First-principles data

Formula & Symmetry & Method & abs. cross section per particle volume (small sphere in water, 400–700 nm) [μm²/μm³] & abs. cross section per particle volume (small sphere in water, 700–1350 nm) [μm²/μm³] \\
\hline
Sn3Ti5B & P63/mcm & r²SCAN & 15 & 4.8 \\
Bi2PtZr3Hf3 & P-62m & r²SCAN & 15 & 4.2 \\
Rh2SbTe & P-6m2 & r²SCAN & 24 & 5.4 \\
Rh3MgSi7 & R-3c & r²SCAN & 9.1 & 3.5 \\